Calculated properties

Q: What does r2SCAN give for ScMgCo in I4mm?
A: The plasma frequency is 3.61 eV, the rms Fermi velocity is 4.43 ×10⁵ m/s, the resistivity times mean free path is 19.8 ×10⁻¹⁶ Ω m², the lowest plasma frequency is 3.38 eV, the highest plasma frequency is 3.72 eV and the resistivity times mean free path along best axis is 17.6 ×10⁻¹⁶ Ω m².

Task: estimate the r2SCAN+rVV10 result for Sr4AuSb2 in R-3m.
Answer: plasma frequency 2.34 eV, rms Fermi velocity 4.22 ×10⁵ m/s, resistivity times mean free path 38.9 ×10⁻¹⁶ Ω m², lowest plasma frequency 2.27 eV, highest plasma frequency 2.48 eV and resistivity times mean free path along best axis 36.6 ×10⁻¹⁶ Ω m²

Task: estimate the r2SCAN+rVV10 result for Laves phase CsBi2 in Fd-3m.
Answer: plasma frequency 6.14 eV, rms Fermi velocity 11.1 ×10⁵ m/s and resistivity times mean free path 15.1 ×10⁻¹⁶ Ω m²

Task: estimate the r2SCAN result for Ni8Rh6Zn in P-1.
Answer: plasma frequency 3.49 eV, rms Fermi velocity 2.40 ×10⁵ m/s, resistivity times mean free path 12.5 ×10⁻¹⁶ Ω m², lowest plasma frequency 3.09 eV, highest plasma frequency 3.93 eV and resistivity times mean free path along best axis 11.9 ×10⁻¹⁶ Ω m²

Q: What does r2SCAN+rVV10 give for Sc4SnSbTe2 in P2/m?
A: The plasma frequency is 3.42 eV, the rms Fermi velocity is 6.16 ×10⁵ m/s, the resistivity times mean free path is 26.1 ×10⁻¹⁶ Ω m², the lowest plasma frequency is 3.34 eV, the highest plasma frequency is 3.48 eV and the resistivity times mean free path along best axis is 25.4 ×10⁻¹⁶ Ω m².

Task: estimate the r2SCAN result for kagome iron germanide.
Answer: plasma frequency 2.79 eV, rms Fermi velocity 2.44 ×10⁵ m/s, resistivity times mean free path 19.3 ×10⁻¹⁶ Ω m², lowest plasma frequency 2.11 eV, highest plasma frequency 3.07 eV and resistivity times mean free path along best axis 16.2 ×10⁻¹⁶ Ω m²

Q: What does r2SCAN give for BaAg6Sn6 in Immm?
A: The plasma frequency is 4.65 eV, the rms Fermi velocity is 7.42 ×10⁵ m/s, the resistivity times mean free path is 18.2 ×10⁻¹⁶ Ω m², the lowest plasma frequency is 4.45 eV, the highest plasma frequency is 4.76 eV and the resistivity times mean free path along best axis is 16.9 ×10⁻¹⁶ Ω m².

Q: What does r2SCAN give for Sr2InAl3 in Cm?
A: The plasma frequency is 2.48 eV, the rms Fermi velocity is 5.63 ×10⁵ m/s, the resistivity times mean free path is 49.1 ×10⁻¹⁶ Ω m², the lowest plasma frequency is 1.93 eV, the highest plasma frequency is 3.09 eV and the resistivity times mean free path along best axis is 34.1 ×10⁻¹⁶ Ω m².

Q: What does r2SCAN give for Nb6PdAu in Pm-3?
A: The plasma frequency is 3.31 eV, the rms Fermi velocity is 2.20 ×10⁵ m/s and the resistivity times mean free path is 11.2 ×10⁻¹⁶ Ω m².

Q: What does r2SCAN give for CaAg2Zn2 in I4/mmm?
A: The plasma frequency is 6.38 eV, the rms Fermi velocity is 8.80 ×10⁵ m/s, the resistivity times mean free path is 11.2 ×10⁻¹⁶ Ω m², the lowest plasma frequency is 6.35 eV, the highest plasma frequency is 6.44 eV and the resistivity times mean free path along best axis is 11.1 ×10⁻¹⁶ Ω m².

Q: What does r2SCAN give for Ba4SrInGa5 in P-6m2?
A: The plasma frequency is 2.38 eV, the rms Fermi velocity is 3.74 ×10⁵ m/s, the resistivity times mean free path is 36.2 ×10⁻¹⁶ Ω m², the lowest plasma frequency is 2.04 eV, the highest plasma frequency is 2.53 eV and the resistivity times mean free path along best axis is 30.8 ×10⁻¹⁶ Ω m².

Task: estimate the r2SCAN result for TiAu2Zn in Fm-3m.
Answer: plasma frequency 4.98 eV, rms Fermi velocity 5.49 ×10⁵ m/s and resistivity times mean free path 11.4 ×10⁻¹⁶ Ω m²

Q: What does r2SCAN give for HfIr3Zn2 in Cmmm?
A: The plasma frequency is 4.60 eV, the rms Fermi velocity is 8.08 ×10⁵ m/s, the resistivity times mean free path is 19.2 ×10⁻¹⁶ Ω m², the lowest plasma frequency is 4.27 eV, the highest plasma frequency is 4.93 eV and the resistivity times mean free path along best axis is 17.0 ×10⁻¹⁶ Ω m².

Task: estimate the r2SCAN result for tetragonal CuRh2O4.
Answer: plasma frequency 1.16 eV, rms Fermi velocity 1.35 ×10⁵ m/s, resistivity times mean free path 54.7 ×10⁻¹⁶ Ω m², lowest plasma frequency 0.94 eV, highest plasma frequency 1.50 eV and resistivity times mean free path along best axis 36.2 ×10⁻¹⁶ Ω m²

Task: estimate the r2SCAN result for CaNiIn6 in P4/mmm.
Answer: plasma frequency 5.06 eV, rms Fermi velocity 8.50 ×10⁵ m/s, resistivity times mean free path 17.5 ×10⁻¹⁶ Ω m², lowest plasma frequency 4.87 eV, highest plasma frequency 5.16 eV and resistivity times mean free path along best axis 16.9 ×10⁻¹⁶ Ω m²

Q: What does r2SCAN give for AcRuSiH in P4/nmm?
A: The plasma frequency is 2.50 eV, the rms Fermi velocity is 4.14 ×10⁵ m/s, the resistivity times mean free path is 34.4 ×10⁻¹⁶ Ω m², the lowest plasma frequency is 2.32 eV, the highest plasma frequency is 2.84 eV and the resistivity times mean free path along best axis is 28.4 ×10⁻¹⁶ Ω m².

Task: estimate the r2SCAN result for PbCr5Se8 in C2/m.
Answer: plasma frequency 1.78 eV, rms Fermi velocity 3.50 ×10⁵ m/s, resistivity times mean free path 75.2 ×10⁻¹⁶ Ω m², lowest plasma frequency 0.75 eV, highest plasma frequency 2.79 eV and resistivity times mean free path along best axis 43.4 ×10⁻¹⁶ Ω m²

Q: What does r2SCAN give for Sc5In in Cmmm?
A: The plasma frequency is 1.43 eV, the rms Fermi velocity is 1.86 ×10⁵ m/s, the resistivity times mean free path is 48.4 ×10⁻¹⁶ Ω m², the lowest plasma frequency is 1.23 eV, the highest plasma frequency is 1.56 eV and the resistivity times mean free path along best axis is 43.8 ×10⁻¹⁶ Ω m².

Task: estimate the r2SCAN result for YMgPd5Si2 in P4/mmm.
Answer: plasma frequency 3.83 eV, rms Fermi velocity 7.11 ×10⁵ m/s, resistivity times mean free path 24.6 ×10⁻¹⁶ Ω m², lowest plasma frequency 2.96 eV, highest plasma frequency 4.19 eV and resistivity times mean free path along best axis 20.8 ×10⁻¹⁶ Ω m²

Q: What does r2SCAN give for La8Rh3Ir in Cm?
A: The plasma frequency is 2.90 eV, the rms Fermi velocity is 3.35 ×10⁵ m/s, the resistivity times mean free path is 21.2 ×10⁻¹⁶ Ω m², the lowest plasma frequency is 2.26 eV, the highest plasma frequency is 3.75 eV and the resistivity times mean free path along best axis is 13.5 ×10⁻¹⁶ Ω m².

Task: estimate the r2SCAN result for gamma′-Ni3Ga.
Answer: plasma frequency 4.29 eV, rms Fermi velocity 3.96 ×10⁵ m/s, resistivity times mean free path 11.8 ×10⁻¹⁶ Ω m² and spin polarisation of current 4 %

Task: estimate the r2SCAN result for Mo2RuAl in Immm.
Answer: plasma frequency 5.67 eV, rms Fermi velocity 6.32 ×10⁵ m/s, resistivity times mean free path 10.3 ×10⁻¹⁶ Ω m², lowest plasma frequency 4.02 eV, highest plasma frequency 6.44 eV and resistivity times mean free path along best axis 8.33 ×10⁻¹⁶ Ω m²

Q: What does r2SCAN give for ThTiAsO in P4/nmm?
A: The plasma frequency is 1.19 eV, the rms Fermi velocity is 2.42 ×10⁵ m/s, the resistivity times mean free path is 93.6 ×10⁻¹⁶ Ω m², the lowest plasma frequency is 0.73 eV, the highest plasma frequency is 1.36 eV and the resistivity times mean free path along best axis is 71.3 ×10⁻¹⁶ Ω m².

Task: estimate the r2SCAN result for Ca4Pt4Ge3 in C2/c.
Answer: plasma frequency 2.10 eV, rms Fermi velocity 3.54 ×10⁵ m/s, resistivity times mean free path 43.3 ×10⁻¹⁶ Ω m², lowest plasma frequency 1.57 eV, highest plasma frequency 2.81 eV and resistivity times mean free path along best axis 26.6 ×10⁻¹⁶ Ω m²